Calculated properties

Task: estimate the rev-vdW-DF2 result for the reaction Ta(CH3)* + H* → Ta* + CH4* on Si-terminated TaSi2(10-12) (remark: the saddle is only one stage's, and another may be higher; DFT didn't follow the whole path).
Answer: Ta-C distance in the transition state (breaking bond) 2.29 Å, C-H distance in the transition state (forming bond) 1.58 Å, magnitude of the transition state's imaginary frequency (rigid slab) 1037 cm-1, net Bader charge on the adsorbate in the transition state 0.58 e and zero-point correction to the forward barrier 0.00 eV